film of NiSi on InGaAs2(001) | r²SCAN | interfacial energy σ 1.23 J m⁻²
film of PtPb4 on β-Ga2O3(100) | r2SCAN with HSE06 band edges (remark: this method failed its lab check) | Schottky barrier to the conduction band 0.52 eV | Schottky barrier to the valence band 3.67 eV